{"formula": "GaP", "sg": "R-3m", "case": "+0.75% biaxial strain in the (0001) plane", "xc": "GFN1-xTB (tight binding)", "E(ε) − E(0) [meV per atom]": 0.903, "average in-plane stress (tensile positive) [GPa]": 0.808}
{"formula": "zinc-blende GaN", "sg": "F-43m", "case": "+2.4% biaxial strain in the (001) plane, other dimensions held", "xc": "GGA-PBEsol", "E(ε) − E(0) [meV per atom]": 15.85, "average in-plane stress (tensile positive) [GPa]": 9.023}
{"formula": "CsNbWO6 (cesium niobium tungsten oxide)", "sg": "Imma", "case": "+3% biaxial strain in the (100) plane", "xc": "GGA-PBEsol", "E(ε) − E(0) [meV per atom]": 21.56, "average in-plane stress (tensile positive) [GPa]": 7.470}
{"formula": "InGaAl2P4 (indium gallium aluminum phosphide)", "sg": "R3m", "case": "-2% biaxial strain in the (0001) plane", "xc": "GGA-PBE", "E(ε) − E(0) [meV per atom]": 9.591, "average in-plane stress (tensile positive) [GPa]": -3.519}
{"formula": "WMoSi2C4", "sg": "P3m1", "case": "+1% biaxial strain in the (0001) plane", "xc": "PET-OMAD-S (machine-learned potential)", "E(ε) − E(0) [meV per atom]": 2.647, "average in-plane stress (tensile positive) [GPa]": 3.653}
{"formula": "SnSSe", "sg": "C2/m", "case": "+0.5% uniaxial strain along [010]", "xc": "r2SCAN+rVV10", "remark": "doubtful: it includes the strain energy of another functional's geometry", "E(ε) − E(0) [meV per atom]": 0.496}
{"formula": "Pb2TiTaO6 (lead titanium tantalum oxide)", "sg": "P4/mmm", "case": "-1% uniaxial strain along [100]", "xc": "SevenNet-l3i5 (machine-learned potential)", "E(ε) − E(0) [meV per atom]": 1.082, "longitudinal stress in uniaxial tension (+) or compression (−) [GPa]": -2.667}
{"formula": "Fe2AsSb", "sg": "Amm2", "case": "+1% biaxial strain in the (001) plane", "xc": "PET-OMat-S (machine-learned potential)", "E(ε) − E(0) [meV per atom]": 1.829, "average in-plane stress (tensile positive) [GPa]": 1.789}